Relaxed structures from a DFT study of Pt on Si's site near the interface of pseudomorphic Si0.75Ge0.25 on Si(001)

They can include metastable forms and reference structures, such as a clean host or a free molecule. Learned potentials proposed many of the starting structures, and made any amorphous part.

A periodic cell (Ge60PtSi419, charge +1, net moment 1 μB), relaxed in HSE06:
480
Lattice="12.174 12.174 0 -12.174 12.174 0 0 0 32.9198" pbc="T T T"
Si -0.61 1.855 0.689
Ge -1.831 5.474 0.711
Si 1.83 6.683 0.705
Si -6.705 7.925 0.703
Si 5.47 7.927 0.703
Ge -3.054 9.134 0.71
Ge 9.121 9.135 0.71
Ge 0.631 10.307 0.686
Si -7.904 11.563 0.712
Si 4.271 11.566 0.712
Si -4.259 12.772 0.682
Si 7.915 12.774 0.683
Si -0.609 14.028 0.688
Si -9.136 15.204 0.708
Si 3.039 15.205 0.708
Si -5.494 16.461 0.685
Si 6.68 16.463 0.686
Ge -1.829 17.647 0.711
Si 1.83 18.856 0.706
Ge 0.63 22.48 0.687
Si 6.108 6.11 2.049
Ge 0.013 0.025 2.083
Si -1.205 3.632 2.102
Si 2.406 4.848 2.056
Si -6.067 6.11 2.052
Si -2.423 7.309 2.117
Si 1.232 8.478 2.105
Si -7.317 9.737 2.084
Si 4.858 9.739 2.083
Si -3.704 10.978 2.083
Si 8.471 10.98 2.083
Ge 0.015 12.199 2.083
Si -8.514 13.387 2.076
Si 3.662 13.389 2.076
Ge -4.862 14.617 2.078
Ge 7.311 14.619 2.079
Si -1.202 15.805 2.102
Si 2.407 17.022 2.057
Si -2.42 19.483 2.116
Si 1.232 20.65 2.105
Ge 4.25 5.496 3.433
Si -4.262 6.71 3.435
Ge 4.25 17.669 3.437
Si -4.26 18.884 3.432
Si -3.009 3.029 3.476
Si 0.603 4.274 3.456
Si -0.592 7.893 3.473
Si -9.133 9.132 3.463
Si 3.041 9.137 3.461
Si -5.503 10.35 3.458
Si 6.671 10.355 3.457
Ge -1.868 11.567 3.491
Ge 10.306 11.569 3.494
Si -10.308 12.782 3.463
Si 1.868 12.784 3.463
Si -6.703 13.966 3.456
Si 5.471 13.971 3.459
Si -3.007 15.201 3.473
Si 0.605 16.448 3.458
Si -0.59 20.065 3.474
Si 3.611 7.319 4.834
Si -4.878 8.514 4.788
Si 7.298 8.517 4.782
Si -1.2 9.708 4.823
Si -9.706 10.971 4.818
Si 2.469 10.975 4.82
Si -6.084 12.173 4.834
Si 6.091 12.178 4.835
Ge -3.637 17.052 4.847
Si 3.612 19.491 4.84
Si -1.198 21.882 4.824
Ge 1.209 2.432 4.864
Ge -3.641 4.878 4.853
Si 0.004 6.076 4.851
Si -2.45 13.416 4.89
Si 9.721 13.418 4.894
Ge 1.214 14.607 4.867
Ge -7.303 15.797 4.87
Ge 4.871 15.799 4.878
Si 0.009 18.25 4.855
Si 1.822 6.682 6.217
Ge -6.692 7.88 6.206
Ge 5.482 7.885 6.196
Ge -3.036 9.076 6.202
Ge 0.619 10.372 6.217
Si -7.911 11.61 6.193
Si 4.263 11.622 6.195
Si -4.283 12.809 6.216
Si 7.887 12.817 6.223
Si -1.787 17.635 6.249
Si 1.825 18.854 6.226
Ge -3.037 21.253 6.198
Ge 0.622 22.539 6.221
Si -0.639 1.823 6.271
Si 3.03 3.045 6.278
Si -1.789 5.463 6.25
Si -0.636 13.996 6.268
Si 3.032 15.222 6.288
Si -5.462 16.422 6.255
Si 6.709 16.425 6.267
Si -0.002 0.025 7.642
Si -1.217 3.649 7.636
Si 2.428 4.875 7.611
Si -2.45 7.243 7.62
Si 1.206 8.499 7.571
Ge -7.291 9.784 7.598
Ge 4.887 9.791 7.588
Ge -3.63 10.974 7.614
Ge 8.545 10.976 7.611
Si 0.001 12.202 7.645
Si -8.519 13.391 7.608
Si 3.659 13.398 7.622
Si -4.863 14.608 7.609
Si 7.305 14.612 7.624
Si -1.207 15.821 7.634
Si 2.431 17.051 7.627
Si -6.09 18.223 7.611
Si 6.083 18.223 7.63
Si -2.447 19.42 7.612
Si 1.21 20.67 7.583
Si 0.617 4.266 8.993
Si 4.263 5.441 8.969
Si -4.266 6.645 8.979
Ge -0.614 7.919 9.003
Ge 3.003 9.156 8.981
Si -5.46 10.352 9.001
Si 6.711 10.36 8.997
Si -1.794 11.572 9.028
Si 10.379 11.574 9.03
Si -10.337 12.796 8.983
Si 1.836 12.804 8.992
Si -6.692 14.014 8.959
Si 5.478 14.027 8.985
Si -3.04 15.191 8.984
Si 9.129 15.203 8.999
Si 0.616 16.437 9.004
Si 4.264 17.615 8.994
Si -4.268 18.817 8.962
Ge -0.619 20.087 9.004
Ge 3.007 21.316 9.003
Si 1.247 2.449 10.343
Si -7.303 15.807 10.346
Si -3.67 17.012 10.328
Si -3.684 4.841 10.358
Si 0.029 6.069 10.379
Ge 3.659 7.274 10.373
Ge -4.858 8.501 10.38
Ge 7.327 8.501 10.362
Si -1.217 9.76 10.418
Si -9.801 10.986 10.377
Si 2.377 10.984 10.375
Ge -6.056 12.2 10.376
Ge 6.121 12.2 10.383
Si -2.441 13.384 10.371
Si 9.735 13.388 10.371
Si 1.258 14.626 10.362
Si 4.871 15.816 10.388
Si 0.027 18.248 10.387
Ge 3.659 19.44 10.413
Si -1.223 21.932 10.415
Ge -0.573 1.796 11.749
Ge -1.846 5.514 11.739
Ge -0.579 13.965 11.748
Si -9.113 15.211 11.728
Si -5.478 16.402 11.706
Ge -1.858 17.676 11.735
Si 1.827 6.687 11.776
Si -6.675 7.872 11.8
Si 5.484 7.88 11.77
Si -3.037 9.163 11.783
Si 9.131 9.158 11.784
Si 0.614 10.336 11.776
Ge -7.952 11.578 11.763
Ge 4.222 11.572 11.767
Si -4.225 12.803 11.79
Si 7.958 12.804 11.794
Si 3.048 15.225 11.764
Si 6.693 16.432 11.758
Si 1.807 18.841 11.798
Si 0.604 22.512 11.773
Si 2.515 4.867 13.098
Si -2.477 7.342 13.145
Si 1.245 8.513 13.132
Si -8.57 13.42 13.148
Si -4.854 14.636 13.125
Si 7.343 14.636 13.13
Si -6.112 18.199 13.077
Si -2.514 19.496 13.137
Si 1.223 20.69 13.126
Ge -1.175 3.674 13.176
Ge -7.303 9.711 13.188
Ge 4.884 9.7 13.19
Si -3.647 10.975 13.157
Si 8.529 10.97 13.158
Si 0.016 12.127 13.168
Si 3.62 13.411 13.154
Ge -1.217 15.828 13.179
Si 2.45 17.033 13.154
Si 6.096 18.236 13.163
Si 0.01 24.304 13.167
Si -3.055 3.089 14.546
Si 0.72 4.281 14.537
Pt 4.275 5.514 14.532
Si -4.272 6.716 14.532
Ge -0.619 7.947 14.516
Si -1.821 11.556 14.521
Si 10.352 11.555 14.522
Si -10.348 12.746 14.521
Si 1.841 12.721 14.522
Ge 5.49 14.008 14.53
Ge -6.722 14.071 14.52
Si -3.085 15.248 14.54
Si 0.652 16.419 14.526
Si 4.264 17.651 14.53
Si -4.331 18.854 14.533
Ge -0.645 20.106 14.514
Si 3.04 9.042 14.558
Si -5.455 10.385 14.551
Si 6.732 10.357 14.556
Si 3.006 21.275 14.556
Ge 1.234 2.416 15.923
Si -3.661 4.901 15.911
Ge 0.026 6.078 15.936
Si -4.869 8.543 15.906
Si 7.299 8.518 15.905
Si -1.23 9.774 15.928
Si -9.749 10.94 15.903
Si 2.444 10.906 15.912
Si -6.105 12.189 15.929
Si 6.087 12.152 15.927
Ge -2.458 13.396 15.912
Ge 9.719 13.399 15.913
Ge 1.237 14.573 15.923
Si 4.875 15.857 15.925
Si -3.672 17.061 15.908
Ge 0.016 18.236 15.932
Si 3.654 19.467 15.909
Si -1.237 21.941 15.926
Si 3.657 7.252 16.006
Si -7.333 15.919 15.972
Si -0.619 1.833 17.32
Si 3.052 3.065 17.332
Si -1.848 5.468 17.299
Si -6.695 7.924 17.265
Si 5.5 7.921 17.306
Si -3.049 9.136 17.28
Si 9.122 9.125 17.28
Si 0.606 10.355 17.281
Si -7.931 11.563 17.271
Si 4.255 11.551 17.276
Si -4.301 12.779 17.306
Si 7.878 12.772 17.308
Si -0.618 14.001 17.317
Si 3.079 15.225 17.303
Si -5.473 16.475 17.303
Si 6.699 16.452 17.281
Si -1.856 17.64 17.296
Si 1.861 18.875 17.31
Si 0.601 22.53 17.278
Si 1.835 6.698 17.363
Si -6.088 6.102 18.641
Si -2.437 7.311 18.645
Si -7.309 9.742 18.638
Si 3.66 13.385 18.646
Si 7.295 14.618 18.646
Si -2.438 19.479 18.647
Si 1.22 20.706 18.644
Si -1.229 3.657 18.667
Si 2.433 4.87 18.702
Si 6.091 6.104 18.679
Si 1.209 8.55 18.674
Si 4.863 9.749 18.661
Si 8.511 10.947 18.652
Si -3.665 10.953 18.653
Si -0.001 12.173 18.657
Si 12.171 12.173 18.654
Si -8.512 13.383 18.656
Si -4.886 14.614 18.654
Si -1.231 15.828 18.661
Si 2.443 17.042 18.662
Si 0.593 4.263 20.035
Si 4.267 5.485 20.038
Si -4.264 6.703 20.007
Si -0.62 7.917 20.018
Si -9.132 9.14 20.007
Si 3.042 9.14 20.024
Si -5.488 10.346 20.011
Si 6.694 10.347 20.021
Si -1.834 11.563 20.009
Si 10.341 11.561 20.009
Si -10.353 12.789 20.012
Si 1.829 12.787 20.008
Si -6.699 14.003 20.022
Si 5.478 14.001 20.013
Si -3.054 15.22 20.017
Si 9.119 15.215 20.017
Si 0.605 16.44 20.01
Si 4.268 17.659 20.013
Si -4.252 18.88 20.028
Si -0.607 20.088 20.003
Si 1.212 2.433 21.38
Si -3.659 4.874 21.369
Si -0.008 6.096 21.382
Si 3.649 7.313 21.386
Si -4.875 8.524 21.373
Si 7.302 8.527 21.384
Si -1.227 9.744 21.377
Si -9.738 10.962 21.371
Si 2.434 10.968 21.379
Si -6.087 12.172 21.375
Si 6.088 12.178 21.376
Si -2.442 13.389 21.371
Si 9.733 13.387 21.371
Si 1.214 14.612 21.368
Si -7.305 15.827 21.387
Si 4.869 15.829 21.371
Si -3.654 17.045 21.379
Si 0 18.266 21.369
Si 3.651 19.485 21.368
Si -1.22 21.911 21.369
Si -0.616 1.823 22.734
Si 3.038 3.046 22.738
Si -1.835 5.481 22.734
Si 1.821 6.702 22.74
Si -6.7 7.916 22.732
Si 5.477 7.917 22.742
Si -3.051 9.133 22.736
Si 9.132 9.134 22.737
Si 0.604 10.353 22.732
Si -7.915 11.57 22.733
Si 4.261 11.572 22.736
Si -4.262 12.781 22.735
Si 7.913 12.781 22.736
Si -0.612 14.003 22.727
Si 3.04 15.223 22.728
Si -5.477 16.435 22.741
Si 6.693 16.436 22.733
Si -1.824 17.654 22.733
Si 1.825 18.875 22.729
Si 0.606 22.525 22.728
Si -1.222 3.653 24.092
Si 2.43 4.873 24.095
Si -6.091 6.089 24.091
Si 6.085 6.088 24.097
Si -2.441 7.306 24.094
Si 1.212 8.529 24.095
Si -7.306 9.742 24.091
Si 4.868 9.745 24.096
Si -3.655 10.958 24.098
Si 8.522 10.958 24.098
Si -0.005 12.179 24.091
Si 12.17 12.173 24.093
Si -8.525 13.394 24.094
Si 3.649 13.399 24.091
Si -4.869 14.607 24.095
Si 7.303 14.61 24.092
Si -1.218 15.827 24.091
Si 2.432 17.048 24.088
Si -2.435 19.478 24.093
Si 1.215 20.7 24.089
Si -9.133 9.135 25.449
Si 1.823 12.788 25.449
Si 5.477 14.002 25.45
Si 4.258 17.654 25.449
Si 0.604 4.264 25.453
Si 4.258 5.479 25.453
Si -4.265 6.695 25.453
Si -0.614 7.916 25.453
Si 3.041 9.136 25.452
Si -5.483 10.349 25.453
Si 6.695 10.349 25.455
Si -1.828 11.568 25.455
Si 10.347 11.567 25.457
Si -10.352 12.786 25.452
Si -6.698 14 25.452
Si -3.043 15.216 25.453
Si 9.128 15.217 25.453
Si 0.608 16.438 25.45
Si -4.26 18.869 25.453
Si -0.61 20.089 25.451
Si 1.215 2.439 26.812
Si -3.657 4.868 26.811
Si -0.005 6.089 26.813
Si 3.649 7.308 26.807
Si -4.871 8.522 26.81
Si 7.305 8.522 26.811
Si -1.219 9.742 26.813
Si -9.741 10.96 26.809
Si 2.433 10.963 26.809
Si -6.092 12.174 26.812
Si 6.084 12.176 26.811
Si -2.435 13.394 26.816
Si 9.738 13.394 26.816
Si 1.217 14.614 26.811
Si -7.306 15.826 26.81
Si 4.868 15.828 26.808
Si -3.655 17.04 26.812
Si -0.002 18.263 26.811
Si 3.649 19.481 26.805
Si -1.218 21.914 26.813
Si -0.608 1.831 28.175
Si 3.043 3.046 28.17
Si -1.831 5.475 28.17
Si 1.825 6.7 28.168
Si -6.698 7.91 28.164
Si 5.478 7.911 28.164
Si -3.046 9.134 28.172
Si 9.13 9.133 28.172
Si 0.61 10.351 28.169
Si -7.917 11.567 28.172
Si 4.258 11.569 28.172
Si -4.266 12.783 28.171
Si 7.908 12.784 28.171
Si -0.607 14.005 28.174
Si 3.045 15.22 28.169
Si -5.483 16.432 28.171
Si 6.69 16.433 28.171
Si -1.829 17.649 28.17
Si 1.826 18.873 28.167
Si 0.61 22.524 28.169
Si 0.005 0.002 29.528
Si -1.219 3.655 29.538
Si 2.436 4.874 29.527
Si 6.078 6.084 29.527
Si -2.442 7.302 29.525
Si 1.221 8.526 29.528
Si -7.303 9.735 29.521
Si 4.872 9.736 29.521
Si -3.655 10.96 29.532
Si 8.52 10.96 29.531
Si 0.005 12.177 29.528
Si -8.523 13.396 29.533
Si 3.652 13.397 29.532
Si -4.877 14.606 29.533
Si 7.297 14.607 29.533
Si -1.218 15.828 29.538
Si 2.437 17.048 29.526
Si 6.077 18.259 29.526
Si -2.441 19.475 29.525
Si 1.221 20.699 29.528
Si 0.616 4.265 30.89
Si 4.255 5.48 30.897
Si -4.273 6.697 30.881
Si -0.611 7.908 30.875
Si -9.12 9.125 30.887
Si 3.054 9.126 30.887
Si -5.485 10.349 30.886
Si 6.69 10.35 30.886
Si -1.823 11.574 30.883
Si 10.351 11.574 30.884
Si -10.346 12.783 30.893
Si 1.829 12.784 30.892
Si -6.701 14.001 30.9
Si 5.474 14.002 30.901
Si -3.05 15.213 30.89
Si 9.123 15.214 30.891
Si 0.617 16.439 30.889
Si 4.255 17.654 30.897
Si -4.272 18.87 30.881
Si -0.61 20.081 30.875
Si -3.681 4.867 32.234
Si 0.019 6.098 32.242
Si -4.901 8.515 32.239
Si 7.274 8.515 32.238
Si -1.221 9.735 32.216
Si -9.699 10.96 32.237
Si 2.476 10.961 32.236
Si -3.68 17.04 32.234
Si 0.021 18.271 32.242
Si -1.221 21.909 32.216
Si 1.22 2.438 32.252
Si 3.65 7.304 32.264
Si -6.089 12.17 32.255
Si 6.087 12.171 32.255
Si -2.431 13.392 32.256
Si 9.743 13.393 32.256
Si 1.221 14.612 32.251
Si -7.318 15.828 32.261
Si 4.856 15.828 32.261
Si 3.65 19.478 32.264

A periodic cell (Ge60PtSi419), relaxed in HSE06:
480
Lattice="12.174 12.174 0 -12.174 12.174 0 0 0 32.9198" pbc="T T T"
Si -0.611 1.855 0.688
Ge -1.831 5.475 0.711
Si 1.83 6.683 0.705
Si -6.706 7.925 0.703
Si 5.469 7.926 0.703
Ge -3.054 9.134 0.709
Ge 9.121 9.134 0.71
Ge 0.631 10.307 0.685
Si -7.905 11.564 0.711
Si 4.271 11.565 0.711
Si -4.26 12.772 0.681
Si 7.915 12.774 0.682
Si -0.609 14.029 0.687
Si -9.137 15.204 0.708
Si 3.039 15.205 0.707
Si -5.494 16.461 0.685
Si 6.679 16.463 0.685
Ge -1.83 17.646 0.71
Si 1.83 18.855 0.705
Ge 0.63 22.48 0.687
Si 6.107 6.11 2.049
Ge 0.013 0.024 2.082
Si -1.206 3.633 2.1
Si 2.405 4.848 2.056
Si -6.069 6.11 2.051
Si -2.424 7.309 2.117
Si 1.231 8.478 2.104
Si -7.319 9.736 2.082
Si 4.857 9.739 2.083
Si -3.705 10.978 2.081
Si 8.47 10.98 2.082
Ge 0.016 12.199 2.081
Si -8.514 13.387 2.076
Si 3.662 13.389 2.075
Ge -4.862 14.616 2.078
Ge 7.31 14.619 2.078
Si -1.201 15.805 2.102
Si 2.407 17.022 2.058
Si -2.421 19.481 2.114
Si 1.232 20.648 2.104
Ge 4.249 5.495 3.433
Si -4.265 6.71 3.434
Ge 4.249 17.669 3.438
Si -4.261 18.884 3.431
Si -3.01 3.03 3.473
Si 0.602 4.273 3.454
Si -0.593 7.893 3.471
Si 3.04 9.137 3.461
Si -5.505 10.35 3.454
Si 6.67 10.355 3.456
Ge -1.868 11.567 3.488
Ge 10.305 11.568 3.492
Si -10.309 12.78 3.462
Si 1.868 12.785 3.461
Si -6.703 13.966 3.456
Si 5.47 13.972 3.458
Si -3.006 15.2 3.472
Si 0.606 16.447 3.458
Si -0.591 20.063 3.471
Si 3.04 21.304 3.462
Si 0.002 6.076 4.849
Si 3.61 7.32 4.833
Si -4.882 8.515 4.785
Si 7.297 8.518 4.781
Si -1.203 9.709 4.821
Si -9.708 10.968 4.816
Si 2.467 10.977 4.818
Si -6.083 12.171 4.832
Si 6.091 12.18 4.833
Ge -3.636 17.052 4.846
Si 3.611 19.491 4.842
Si -1.2 21.878 4.819
Ge 1.207 2.43 4.862
Ge -3.645 4.878 4.851
Si -2.448 13.415 4.888
Si 9.719 13.419 4.889
Ge 1.216 14.606 4.867
Ge -7.303 15.796 4.87
Ge 4.87 15.798 4.88
Si 0.01 18.25 4.854
Si -1.793 5.463 6.247
Si 1.819 6.682 6.213
Ge -6.693 7.88 6.208
Ge 5.481 7.885 6.194
Ge -3.041 9.079 6.198
Ge 0.615 10.374 6.214
Si -7.912 11.606 6.189
Si 4.262 11.624 6.192
Si -4.28 12.806 6.213
Si 7.888 12.82 6.219
Si -1.785 17.635 6.247
Si 1.824 18.854 6.229
Ge -3.037 21.254 6.197
Ge 0.619 22.533 6.215
Si -0.642 1.82 6.267
Si 3.029 3.043 6.275
Si -0.634 13.994 6.267
Si 3.031 15.222 6.291
Si -5.461 16.421 6.253
Si 6.708 16.424 6.269
Si -0.007 0.016 7.634
Si -1.221 3.647 7.63
Si 2.426 4.874 7.605
Si -2.458 7.246 7.612
Si 1.201 8.501 7.565
Ge -7.291 9.784 7.601
Ge 4.886 9.794 7.583
Ge -3.629 10.973 7.617
Ge 8.545 10.982 7.607
Si -0.001 12.202 7.648
Si -8.521 13.386 7.601
Si 3.657 13.397 7.624
Si -4.859 14.604 7.602
Si 7.303 14.61 7.626
Si -1.205 15.819 7.63
Si 2.43 17.05 7.631
Si -6.09 18.223 7.607
Si 6.081 18.222 7.632
Si -2.446 19.421 7.609
Si 1.21 20.67 7.586
Si -6.69 14.007 8.945
Si 0.61 4.263 8.982
Si 4.262 5.44 8.96
Si -4.266 6.644 8.98
Ge -0.625 7.922 8.99
Ge 3 9.16 8.97
Si -5.46 10.353 9.004
Si 6.714 10.364 8.989
Si -1.795 11.573 9.036
Si 10.377 11.573 9.03
Si -10.344 12.786 8.969
Si 1.834 12.803 8.995
Si 5.477 14.023 8.989
Si -3.035 15.19 8.978
Si 9.127 15.202 8.999
Si 0.613 16.438 9.007
Si 4.263 17.615 8.998
Si -4.266 18.818 8.956
Ge -0.62 20.087 9.005
Ge 3.007 21.318 9.008
Si 1.241 2.436 10.319
Ge 7.325 8.507 10.349
Si -7.302 15.796 10.325
Si -3.671 17.007 10.316
Si -3.681 4.839 10.361
Si 0.018 6.075 10.357
Ge 3.655 7.281 10.356
Ge -4.856 8.501 10.382
Si -1.214 9.758 10.422
Si -9.799 10.99 10.381
Si 2.377 10.982 10.376
Ge -6.057 12.202 10.376
Ge 6.117 12.194 10.388
Si -2.445 13.386 10.376
Si 9.735 13.387 10.374
Si 1.255 14.625 10.364
Si 4.869 15.814 10.391
Si 0.021 18.248 10.391
Ge 3.658 19.441 10.417
Si -1.225 21.93 10.419
Ge -0.571 1.8 11.746
Ge -1.841 5.512 11.738
Si 1.814 6.678 11.74
Si 5.491 7.874 11.742
Si -9.126 15.203 11.686
Si -5.478 16.405 11.68
Ge -1.867 17.676 11.736
Si -6.675 7.875 11.803
Si -3.036 9.164 11.787
Si 9.126 9.152 11.783
Si 0.623 10.323 11.784
Ge -7.953 11.594 11.772
Ge 4.221 11.555 11.776
Si -4.233 12.813 11.798
Si 7.957 12.8 11.794
Ge -0.581 13.962 11.754
Si 3.047 15.22 11.768
Si 6.693 16.431 11.759
Si 1.804 18.841 11.8
Si 0.603 22.514 11.774
Si 2.579 4.883 13.022
Si 5.984 5.998 13.032
Si -2.47 7.341 13.146
Si 1.265 8.493 13.133
Si -8.566 13.445 13.148
Si 7.352 14.636 13.131
Si -4.874 14.65 13.127
Si -2.548 19.485 13.146
Si 1.214 20.688 13.129
Ge -1.14 3.686 13.184
Ge -7.305 9.718 13.188
Ge 4.88 9.672 13.192
Si -3.65 10.979 13.158
Si 8.526 10.965 13.159
Si 0.02 12.12 13.169
Si 3.622 13.403 13.155
Ge -1.225 15.828 13.182
Si 2.447 17.031 13.155
Si 6.098 18.238 13.165
Si 0.012 24.309 13.168
Si -3.037 3.095 14.538
Si 0.788 4.303 14.508
Pt 4.252 5.52 14.534
Si -4.269 6.72 14.532
Ge -0.607 7.941 14.516
Si -1.82 11.555 14.522
Si 10.352 11.555 14.52
Si 1.848 12.704 14.527
Si -10.343 12.758 14.52
Ge 5.495 14.005 14.529
Ge -6.746 14.138 14.548
Si -3.098 15.252 14.54
Si 0.649 16.414 14.527
Si 4.264 17.651 14.53
Si -4.395 18.831 14.511
Ge -0.663 20.099 14.509
Si 3.061 8.978 14.585
Si 6.727 10.345 14.556
Si -5.461 10.401 14.557
Si 3.001 21.278 14.556
Ge 1.255 2.437 15.92
Si -3.651 4.902 15.909
Ge 0.058 6.074 15.934
Si 7.284 8.501 15.906
Si -4.869 8.551 15.904
Si -1.225 9.77 15.926
Si -9.748 10.948 15.901
Si 2.455 10.874 15.905
Si 6.088 12.145 15.926
Si -6.116 12.221 15.92
Ge -2.463 13.399 15.91
Ge 9.725 13.403 15.911
Ge 1.238 14.564 15.921
Si 4.877 15.855 15.923
Si -3.696 17.064 15.909
Ge 0.009 18.234 15.931
Si 3.653 19.469 15.907
Si -1.241 21.938 15.926
Si -7.35 15.994 16.032
Si 3.689 7.191 16.073
Si -0.605 1.842 17.31
Si -1.83 5.468 17.289
Si -6.694 7.926 17.264
Si 5.5 7.935 17.345
Si -3.046 9.136 17.279
Si 9.113 9.118 17.273
Si 0.611 10.351 17.282
Si 4.256 11.545 17.277
Si -7.929 11.57 17.272
Si -4.305 12.782 17.307
Si 7.882 12.771 17.304
Si -0.621 14.001 17.316
Si 3.08 15.224 17.301
Si -5.471 16.466 17.338
Si 6.705 16.452 17.277
Si -1.869 17.64 17.29
Si 1.857 18.876 17.306
Si 0.6 22.532 17.274
Si 3.06 3.062 17.362
Si 1.838 6.709 17.396
Si 0.001 0.004 18.649
Si -6.085 6.101 18.637
Si -2.431 7.309 18.64
Si -7.308 9.745 18.635
Si 8.511 10.944 18.648
Si -3.665 10.954 18.649
Si 3.66 13.382 18.643
Si 7.297 14.617 18.644
Si -2.439 19.48 18.648
Si 1.221 20.708 18.642
Si -1.225 3.657 18.666
Si 2.425 4.868 18.722
Si 6.102 6.108 18.7
Si 1.202 8.553 18.691
Si 4.872 9.76 18.682
Si 0 12.172 18.654
Si -8.515 13.379 18.671
Si -4.874 14.612 18.671
Si -1.234 15.83 18.658
Si 2.442 17.043 18.658
Si 0.588 4.261 20.047
Si 4.268 5.486 20.047
Si -4.26 6.702 20.002
Si -0.625 7.922 20.028
Si -9.13 9.141 20.005
Si 3.042 9.146 20.033
Si -5.487 10.346 20.01
Si 6.7 10.359 20.034
Si -1.833 11.563 20.008
Si 10.344 11.562 20.002
Si -10.353 12.782 20.02
Si 1.828 12.787 20.008
Si -6.696 13.999 20.03
Si 5.479 14 20.011
Si -3.046 15.216 20.028
Si 9.121 15.215 20.014
Si 0.604 16.441 20.007
Si 4.269 17.659 20.009
Si -4.245 18.883 20.042
Si -0.607 20.089 20.001
Si 1.21 2.43 21.386
Si -3.658 4.874 21.367
Si -0.011 6.097 21.389
Si 3.649 7.316 21.391
Si -4.873 8.523 21.37
Si 7.306 8.533 21.392
Si -1.232 9.746 21.383
Si -9.739 10.958 21.376
Si 2.434 10.971 21.384
Si -6.085 12.17 21.379
Si 6.092 12.186 21.384
Si -2.434 13.387 21.377
Si 9.735 13.387 21.369
Si 1.214 14.614 21.366
Si -7.303 15.826 21.391
Si 4.869 15.829 21.368
Si -3.648 17.045 21.386
Si 0.001 18.267 21.368
Si 3.652 19.485 21.365
Si -1.218 21.913 21.366
Si -0.617 1.821 22.737
Si 3.038 3.045 22.741
Si -1.838 5.481 22.738
Si 1.82 6.703 22.743
Si -6.698 7.915 22.73
Si 5.478 7.92 22.745
Si -3.055 9.134 22.74
Si 9.136 9.138 22.741
Si 0.603 10.355 22.735
Si -7.915 11.568 22.735
Si 4.263 11.576 22.739
Si -4.26 12.779 22.738
Si 7.917 12.787 22.741
Si -0.607 14.001 22.732
Si 3.041 15.224 22.726
Si -5.475 16.435 22.744
Si 6.694 16.437 22.73
Si -1.819 17.654 22.737
Si 1.826 18.875 22.727
Si 0.605 22.522 22.731
Si -1.223 3.653 24.093
Si 2.43 4.873 24.096
Si -6.09 6.089 24.09
Si 6.087 6.09 24.099
Si -2.442 7.307 24.096
Si 1.212 8.53 24.097
Si -7.306 9.741 24.091
Si 4.869 9.748 24.098
Si -3.656 10.958 24.102
Si 8.524 10.961 24.1
Si -0.002 12.178 24.096
Si 12.17 12.172 24.095
Si -8.524 13.393 24.096
Si 3.65 13.401 24.092
Si -4.867 14.606 24.097
Si 7.306 14.614 24.094
Si -1.214 15.827 24.094
Si 2.433 17.048 24.087
Si -2.433 19.48 24.095
Si 1.215 20.697 24.091
Si -9.133 9.133 25.449
Si 4.259 17.654 25.448
Si -3.045 3.045 25.456
Si 0.604 4.264 25.453
Si 4.258 5.48 25.453
Si -4.266 6.696 25.454
Si -0.614 7.916 25.454
Si 3.041 9.137 25.453
Si -5.484 10.349 25.456
Si 6.696 10.351 25.456
Si -1.827 11.569 25.457
Si 10.348 11.568 25.461
Si -10.352 12.785 25.453
Si 1.825 12.789 25.453
Si -6.697 14 25.453
Si 5.478 14.004 25.45
Si -3.041 15.216 25.454
Si 0.611 16.438 25.452
Si -4.258 18.87 25.454
Si -0.609 20.088 25.455
Si 1.215 2.439 26.812
Si -3.657 4.869 26.814
Si -0.004 6.09 26.813
Si 3.65 7.308 26.807
Si -4.871 8.522 26.812
Si 7.306 8.522 26.811
Si -1.219 9.742 26.815
Si -9.74 10.959 26.809
Si 2.435 10.963 26.811
Si -6.092 12.175 26.814
Si 6.084 12.178 26.811
Si -2.435 13.394 26.818
Si 9.739 13.395 26.818
Si 1.218 14.614 26.813
Si -7.306 15.826 26.81
Si 4.869 15.829 26.808
Si -3.654 17.041 26.812
Si -0.001 18.262 26.813
Si 3.65 19.48 26.805
Si -1.217 21.913 26.815
Si -0.608 1.832 28.176
Si 3.044 3.046 28.17
Si -1.831 5.477 28.172
Si 1.826 6.7 28.168
Si -6.698 7.91 28.165
Si 5.478 7.911 28.164
Si -3.046 9.134 28.172
Si 9.13 9.132 28.173
Si 0.611 10.351 28.169
Si -7.918 11.568 28.173
Si 4.259 11.569 28.172
Si -4.266 12.783 28.172
Si 7.908 12.784 28.172
Si -0.607 14.005 28.175
Si 3.046 15.221 28.17
Si -5.482 16.432 28.171
Si 6.691 16.433 28.172
Si -1.829 17.648 28.171
Si 1.827 18.873 28.168
Si 0.611 22.524 28.17
Si 0.005 0.003 29.528
Si -1.219 3.656 29.539
Si 2.436 4.875 29.527
Si 6.078 6.084 29.527
Si -2.442 7.303 29.526
Si 1.221 8.526 29.528
Si -7.304 9.735 29.522
Si 4.873 9.736 29.521
Si -3.655 10.96 29.532
Si 8.52 10.96 29.532
Si 0.005 12.177 29.528
Si -8.524 13.396 29.533
Si 3.653 13.397 29.533
Si -4.877 14.606 29.533
Si 7.297 14.607 29.533
Si -1.218 15.828 29.538
Si 2.437 17.048 29.527
Si 6.077 18.259 29.527
Si -2.441 19.474 29.526
Si 1.221 20.699 29.528
Si 0.616 4.266 30.89
Si 4.255 5.48 30.897
Si -4.273 6.697 30.881
Si -0.61 7.909 30.875
Si -9.12 9.125 30.888
Si 3.055 9.125 30.886
Si -5.485 10.349 30.886
Si 6.691 10.349 30.886
Si -1.823 11.574 30.883
Si 10.351 11.574 30.884
Si -10.347 12.784 30.893
Si 1.829 12.784 30.892
Si -6.702 14.001 30.9
Si 5.474 14.002 30.901
Si -3.051 15.213 30.89
Si 9.123 15.214 30.891
Si 0.617 16.439 30.889
Si 4.255 17.654 30.897
Si -4.272 18.87 30.881
Si -0.61 20.081 30.875
Si -3.681 4.868 32.234
Si 0.02 6.099 32.242
Si -4.901 8.515 32.238
Si 7.274 8.514 32.238
Si -1.221 9.735 32.216
Si -9.7 10.96 32.236
Si 2.477 10.961 32.236
Si -3.68 17.039 32.234
Si 0.02 18.271 32.242
Si -1.221 21.909 32.215
Si 1.22 2.438 32.252
Si 3.65 7.304 32.264
Si -6.089 12.17 32.255
Si 6.087 12.171 32.255
Si -2.431 13.392 32.256
Si 9.742 13.393 32.255
Si 1.221 14.612 32.251
Si -7.319 15.828 32.261
Si 4.856 15.828 32.261
Si 3.649 19.477 32.264
